Simulation summary

According to LDA, rocksalt SrO with 1 Sr replaced by Ba in a supercell of 16 formula units (stress-free) (remark: not checked against measurements) has an energy of mixing from 0.937 NaCl-type SrO + 0.063 NaCl-type BaO of 14.8 meV per formula unit.